Ga-for-Si substitution at the C49-TiSi$_{2}$(021)//Si(110) interface, 1.19×10¹⁴ per cm² / HSE06 (remark: an idealized interface; the same calculation in r2SCAN failed its lab check) / electron injection barrier at the contact: 0.69 eV / hole barrier height: 0.46 eV
SiO$_{2}$(001) (α-cristobalite structure)–Cu(111) interface / r2SCAN+rVV10 with HSE06 band edges / n-type Schottky barrier height: 3.47 eV [lab value: Cu on SiO2 (amorphous): Schottky barrier for electrons = 3.8 eV (film, metal Fermi level to SiO2 conduction band edge)]